DFT results

Q: What does HISS give for a Ge dangling bond (backed by two O and one Ge) with added OH near the interface of GeO2 on Ge(001) (model 2) (1.2 Å into the amorphous GeO2 from interface 1) (remark: one site in one model; shallow levels aren't counted; a lower structure may be missing)?
A: The stable charge state throughout the Ge band gap is 0.00 e.